DFT results

TbAgTe2 (P-421m) was studied in hybrid DFT (HSE06) (remark: not the ground state), where its maximum local spin moment equals 5.919 μB.
MgMnF4 (P21/c) was studied in HLE16, where its maximum local spin moment equals 4.737 μB.
Within r2SCAN+rVV10, the (11-20) surface of BaFeTeO6 (P312) (10.2 Å film) is found to have a maximum local spin moment of 3.231 μB.
RbAmCO₅ (#194) was studied in DFT-PBEsol, where its maximum local spin moment equals 3.328 μB.
Within HISS, a (1 0 0) slab of FePd₃Cu (#63) (7.8 Å thin film) is found to have a maximum local spin moment of 3.629 μB.
Within hybrid DFT (HSE06), GeCr₂VSe₄S₂ (#1) is found to have a maximum local spin moment of 3.048 μB.
Within SOGGA, LaNiO₆I (#149) is found to have a maximum local spin moment of 1.539 μB.
Within HISS, Sr₃TiCr₂O₉ (#156) is found to have a maximum local spin moment of 1.741 μB.